First-principles data

The (11-20) face of CuCs3S2 in R-3c was studied in r2SCAN+rVV10, where its ionization energy equals 2.25 eV.